Computed values

Formula, Case, Theory, Remark, Energetically favoured charge state with EF at the top of the GaN valence band [e], Thermodynamically stable charge state at EF = E_CBM in GaN [e]
nitrogen vacancy near the interface of (11̄00)-oriented GaN with SiO₂, "4.4 Å into the GaN from interface 1, site bonded to 4 Ga", HSE06 hybrid DFT, one site in one model; shallow levels aren't counted, 3, -1
interstitial O near the Al₂SiO₅/GaN(0001) interface, "5.4 Å into the GaN from interface 2, the N face, (000-1), of GaN against Al2SiO5, bonded to 4 Ga at charge +2, bonded to 3 Ga at charge -2", HSE06 hybrid DFT, one site in one model; shallow levels aren't counted; includes a wider rearrangement of the stack; the defect moves or rebonds away from this site, 2, -2
an N dangling bond (backed by two Si) near the interface of Si3N4 on the polar faces of GaN, "2.5 Å into the amorphous Si3N4 from interface 2, the N face, (000-1), of GaN against Si3N4", TASK, one site in one model; shallow levels aren't counted, 1, -1
O vacancy with added H near the Al₂O₃/GaN(0001) interface, 2.7 Å from the Ga-face GaN (0001) interface (interface 1) into the amorphous Al₂O₃, r2SCAN meta-GGA, one site in one model; shallow levels aren't counted; the passivant doesn't stay bonded at the defect; includes a wider rearrangement of the stack; its depth differs with its charge, 3, 1
nitrogen vacancy near the interface of (0001)-oriented GaN with HfO₂, "d = 1.5 Å into GaN, interface 1: Ga-polar GaN(0001)/HfO₂", TASK, one site in one model; shallow levels aren't counted; the defect moves or rebonds away from this site; includes a wider rearrangement of the stack, 3, 1
N vacancy near the interface of pseudomorphic Al₀.₂₅Ga₀.₇₅N on GaN(0001), "1.6 Å into the Al0.25Ga0.75N from interface 2, the N face, (000-1), of GaN against Al0.25Ga0.75N", HSE06 hybrid DFT, one site in one model; shallow levels aren't counted, 3, 0.00